How well do first-principles methods describe Cr3S4-type FeTi2S4 (C2/m)?

Curie temperature: calculated: r2SCAN 389 K | expt.: 60.2 K
Density: calculated: r2SCAN 3.92 g/cm³; PBE 4.072 g/cm³ | expt.: 3.95 g/cm³ (heideite)